DFT results

crystal & system & theory & remark & d_Cu–C (3 nearest C) [Å] & Cu–C stretching force constant for the 3 nearest C neighbors [eV/Å²] & separation between copper and its 4th closest neighboring carbon atom [Å] & Cu–C stretching force constant for the 4th nearest C atom [eV/Å²] \\
\hline
4H-SiC & Cu_Si, 4H polytype, hexagonal (h) Si site, neutral, 3 unpaired electrons & DFT-HSE06 & from a small supercell, whose images affect the defect strongly & 2.00 & 4.2 & 2.01 & 3.7 \\